Cu3AgCo4 (I4/mmm), uniaxial ε_[001] = +2.4%, ε⊥ = 0; DFT (PBE); net magnetization 0.89 μB per atom
Ti2CoCu (P4/mmm), +2% biaxial strain in the (100) plane, other dimensions held; DFT (PBEsol); net magnetization 0.12 μB per atom
RuTiSr2O6 (I4/m), (001) in-plane biaxial strain of -1.2%; DFT (PBE); net magnetization 0.20 μB per atom
Co4Bi2O9 (Pbam); r2SCAN meta-GGA; net magnetization 0.00 μB per atom
Sb2Sr2CaFe2O8 (I4/mmm); optB86b-vdW+U; net magnetization 0.52 μB per atom
CuScPCl (R3m), on the lattice of CuScAsCl; DFT-LDA; net magnetization 0.00 μB per atom
Al4Ni2CoRu (Pmmm); DFT (PBEsol); net magnetization 0.02 μB per atom
Co3Fe2Y5Ge (Cmcm); DFT (PBE); net magnetization 0.00 μB per atom
Ni2Ge (P63/mmc), lattice parameters set to Ni2Si values; DFT-LDA; net magnetization 0.00 μB per atom
V3ScAs5 (P-62m), pressurized to 6 GPa; DFT (PBE); net magnetization 0.23 μB per atom
FeCuBaYO5 (P4mm); DFT (PBE); net magnetization 0.50 μB per atom
NiFe3N (Pm-3m), +1.5% [110] uniaxial strain; DFT (PBEsol); net magnetization 1.53 μB per atom [measured: unstrained NiFe3N (Pm-3m): saturation moment per atom = 1.44 μB]
Ag3V (Pm-3m), +1% [111] uniaxial strain; PW91; net magnetization 0.87 μB per atom
VNCl (Cmmm), pressurized to 2 GPa; r2SCAN+D3(BJ)-ATM; net magnetization 0.23 μB per atom
AlCoNb (Amm2); DFT (PBE); net magnetization 0.00 μB per atom
LiNiHfO4 (Cmcm); PBE+U; net magnetization 0.14 μB per atom